Simulation summary

1. CuNa2As (Cmcm), uniaxial strain ε = +2% along [001]: r²SCAN (remark: without LO-TO splitting) top zone-centre optical mode 294 cm^-1
2. NiLa2Te (R-3m), in the unit cell of La2PtTe: r²SCAN (remark: without LO-TO splitting) top zone-centre optical mode 135 cm^-1